DFT results

[PBEsol] a 6-atom Cu cluster on Si(100)-(2×1), with one H on each dimer atom, lowest form found, unreacted with the surface (remark: the same calculation in r2SCAN+rVV10 missed its lab check; an atom lies within the surface; includes the cost of raising sunken adatoms to the surface; rests on an intact structure that is metastable against reacting with the surface; the flat form isn't level): binding energy per atom against isolated adatoms (positive if bound) = 0.49 eV, energy to detach one atom as an isolated adatom = 0.87 eV
[rev-vdW-DF2] 4-atom W cluster on α-cristobalite SiO₂(101) at 4.9 Cl nm⁻², most stable cluster geometry obtained, surface reaction not included (remark: the same calculation in r2SCAN+rVV10 missed its lab check; may include a change of the surface itself; rests on an intact structure that is metastable against reacting with the surface): binding energy per atom against isolated adatoms (positive if bound) = 4.26 eV, energy to detach one atom as an isolated adatom = 6.50 eV, energy per atom relative to the bulk metal = 4.16 eV, binding energy per atom against free atoms (positive if bound) = 4.57 eV, energy to split into adsorbed clusters of 2 and 2 atoms = 6.66 eV
[r²SCAN+rVV10] a 4-atom Pt cluster on Ru(0001), with a quarter layer of O in hcp hollows (2×2), lowest form found, unreacted with the surface (remark: this method missed its lab check; a larger cell may hold a lower, longer shape; rests on an intact structure that is metastable against reacting with the surface; the slab's magnetism may be an artefact): binding energy per atom against isolated adatoms (positive if bound) = 0.37 eV, energy per atom relative to the bulk metal = 0.85 eV, binding energy per atom against free atoms (positive if bound) = 5.26 eV, energy to split into adsorbed clusters of 2 and 2 atoms = 0.97 eV
[PBEsol] adsorbed tin cluster of 5 atoms on clean TiN(100), most stable cluster geometry obtained, surface reaction not included (remark: the same calculation in r2SCAN+rVV10 missed its lab check; a larger cell may hold a lower, longer shape): binding energy per atom against isolated adatoms (positive if bound) = 0.32 eV, energy to detach one atom as an isolated adatom = 0.24 eV, energy to split into adsorbed clusters of 3 and 2 atoms = 0.23 eV
[RPBE] platinum cluster (n = 3) on a bare TaN(100) substrate in the distorted cubic phase, most stable cluster geometry obtained, surface reaction not included (remark: the same calculation in r2SCAN+rVV10 missed its lab check; a soft, vacancy-free slab, unlike the real crystal): binding energy per atom against isolated adatoms (positive if bound) = 0.39 eV, energy per atom relative to the bulk metal = 0.23 eV, binding energy per atom against free atoms (positive if bound) = 4.60 eV
[RPBE] Co3/Mo(110), most stable cluster geometry obtained, surface reaction not included (remark: the same calculation in r2SCAN+rVV10 missed its lab check; its magnetic state differs between methods): binding energy per atom against isolated adatoms (positive if bound) = 0.07 eV, energy to detach one atom as an isolated adatom = 0.06 eV, energy per atom relative to the bulk metal = 0.33 eV, binding energy per atom against free atoms (positive if bound) = 4.03 eV
[rev-vdW-DF2] Ni3 cluster on defective freestanding 1L-MoS₂, with 1 of every 16 top-face S atoms missing, most stable cluster geometry obtained, surface reaction not included (remark: the same calculation in r2SCAN+rVV10 missed its lab check; each separated part has a vacancy of its own): binding energy per atom against isolated adatoms (positive if bound) = -0.42 eV, energy to detach one atom as an isolated adatom = -0.13 eV
[r²SCAN+rVV10] adsorbed cobalt cluster of 5 atoms on clean MgO(100), most stable cluster geometry obtained, surface reaction not included (remark: this method missed its lab check): binding energy per atom against isolated adatoms (positive if bound) = 1.23 eV, energy to detach one atom as an isolated adatom = 2.00 eV, binding energy per atom against free atoms (positive if bound) = 2.83 eV, energy to split into adsorbed clusters of 3 and 2 atoms = 2.96 eV
[r²SCAN+rVV10] Zn3/W(110), most stable cluster geometry obtained, surface reaction not included (remark: this method missed its lab check): binding energy per atom against isolated adatoms (positive if bound) = 0.15 eV, energy to detach one atom as an isolated adatom = 0.27 eV, energy per atom relative to the bulk metal = -0.43 eV, binding energy per atom against free atoms (positive if bound) = 2.11 eV
[PBEsol] 3-atom Mo cluster on β-Si3N4(0001) with 6.0 Si-H and 6.0 NH per nm², putative ground state, reactive adsorption included (remark: the same calculation in r2SCAN+rVV10 missed its lab check; it reacts with the surface, and a lower structure may well be missing): binding energy per atom against isolated adatoms (positive if bound) = 3.16 eV, energy per atom relative to the bulk metal = 2.59 eV, binding energy per atom against free atoms (positive if bound) = 4.52 eV